[r2SCAN] orthorhombic cobalt digermanide (CoGe2) (space group Cmce): longest Ge–neighbour distance in the first coordination sphere = 2.985 Å
[PBEsol] La3Zn2 (space group I4/mmm): lattice constant a = 3.748 Å, c-axis lattice parameter = 19.04 Å, mass per unit volume = 6.800 g/cm^3, average nearest-neighbor distance = 3.154 Å
[r2SCAN] rhombohedral BaPdHgGa (space group R3m) (remark: without LO-TO splitting): highest phonon wavenumber at q = 0 (without LO–TO splitting) = 164 1/cm
[r2SCAN] rhombohedral ordered Ga0.25Al0.75N (space group R3m), at 4 GPa: relative volume variation = -1.834 %
[r2SCAN] HgMg3Te4 (space group P-43m): E_f = -0.84 eV per atom
[PBEsol+DMFT] TiTaNbIr (space group F-43m), -1.5% biaxial strain in the (001) plane: largest lasting magnetic moment of any d shell in the paramagnetic regime = 0.154 Bohr magnetons, maximum instantaneous local moment of a d shell = 1.722 Bohr magnetons, quasiparticle mass renormalization = 1.098
[PBEsol] tetragonal NbZr4Zn3 (space group P4/mmm): E_f = -0.20 eV per atom
[WC] hexagonal PtAg5 (space group P-62m): DOS within ~0.2 eV of EF = 0.322 states/eV per atom
[PET-MAD-S 1.6 (machine-learned potential)] CsAgPo (space group P4/nmm), +3% biaxial strain in the (001) plane: lowest zone-centre optic mode frequency (negative when imaginary) = 14.49 1/cm
[CAM-B3LYP] ScInW2O8 (space group P-3m1), at 6 GPa: calculated band gap = 6.31 eV
[HSE06] tetragonal RbSrSb (space group P4/nmm): calculated lowest direct bandgap = 1.848 eV
[r2SCAN] trigonal ordered Mg0.5Zn0.5S (space group P3m1), +3% uniaxial strain along [1-100] (remark: without LO-TO splitting): highest phonon wavenumber at q = 0 (without LO–TO splitting) = 365 1/cm
[r2SCAN] Ca3AlGa2Si2NbO14 (space group C2), +0.5% uniaxial strain along [100]: lattice constant a = 14.06 Å, b lattice parameter = 8.047 Å, c-axis lattice parameter = 4.951 Å, mass per unit volume = 3.912 g/cm^3, average nearest-neighbor distance = 1.807 Å, shortest Ga–neighbor distance in the first coordination shell = 1.830 Å
[r2SCAN] Al2BPAs2 (space group P3m1), -1% biaxial strain in the (0001) plane: total energy per atom referenced to zero strain = 2.225 meV per atom, average in-plane stress (σxx + σyy)/2 (tensile > 0) = -1.869 GPa
[PBEsol] monoclinic KLa2NbO6 (space group C2/m), -2% biaxial strain in the (001) plane: total energy per atom referenced to zero strain = 8.134 meV per atom, average in-plane stress (σxx + σyy)/2 (tensile > 0) = -4.327 GPa
[HSE06] Be2Zn3Se3Te2 (space group R3m): E_f = -0.70 eV per atom
[r2SCAN] hexagonal YSc3 (space group P63/mmc) (remark: doubtful): electron-phonon resistivity at 300 K = 76.2 μΩ·cm
[PET-OMat-S (machine-learned potential)] rhombohedral In7NAs6 (space group R3m): E_f = -0.10 eV per atom
[HSE06] cubic AuSnSb (space group F-43m): DOS within ~0.2 eV of EF = 0.288 states/eV per atom, ⟨vF⟩ = 6.507 10⁵ m/s
[optPBE-vdW] tetragonal PdAuAgCu (space group I-4m2): volume = 16.0 A^3/atom
[PBEsol] trigonal InAl2N3 (space group P3m1), +1.5% biaxial strain in the (10-10) plane: lowest zone-centre optic mode frequency (negative when imaginary) = 60.25 1/cm
[LDA] VCr2S6 (space group P-31m) (remark: doubtful: it includes the strain energy of another functional's geometry): E_f = -0.85 eV per atom
[AM05] hexagonal HfWN2 (space group P-6m2): calculated band gap = 0.00 eV
[r²SCAN+D3(BJ)] rhombohedral Cd4ZnS4Se (space group R3m), +2.4% biaxial strain in the (0001) plane: calculated band gap = 1.41 eV